* cubic antiperovskite Ca3GeO (space group Pm-3m), Zr substituting for Ca, 1 in 21: HSE06 (remark: doubtful: it includes the strain energy of another functional's geometry) energy of substitution 1.89 eV
* InGa$_{5}$P$_{4}$As$_{2}$ (space group C222), point defect Zn$_{\mathrm{Ga}}$ (site 1 of 3), sublattice concentration 1/10: TM (remark: doubtful: it includes the strain energy of another functional's geometry) energy of substitution 0.91 eV
* CaMgAgGa (space group F$\bar{4}$3m), point defect Au$_{\mathrm{Ag}}$, sublattice concentration 1/8: optPBE-vdW (remark: doubtful: it includes the strain energy of another functional's geometry) energy of substitution -0.85 eV
* RuIr (space group I4$_{1}$/amd), point defect Au$_{\mathrm{Ir}}$, sublattice concentration 1/16: r2SCAN (remark: doubtful) energy of substitution 1.33 eV